DFT results

formula  space group  system  method  E_surf [J/m²]
Ca2Pt2Ge  Fdd2  (101) surface  DFT-r2SCAN  1.06
Ru2O5  C2/c  (1 1 -1) facet  DFT-r2SCAN  1.11
beta-yttrium disilicate  C2/m  (1 1 1) facet  DFT-r2SCAN  1.34
AlGa3N4  Pmn2_1  (1 2 0) facet  DFT-r2SCAN  2.05
MnCoN2  R-3m  (0001) facet  DFT-r2SCAN  1.71
Zr5N4  I4/m  (0 0 1) facet  DFT-r2SCAN  1.55
Hf2CoAs  P21/m  (100) surface  DFT-r2SCAN  1.62
kagome iron monostannide  -  (20-21) facet  DFT-r2SCAN  1.11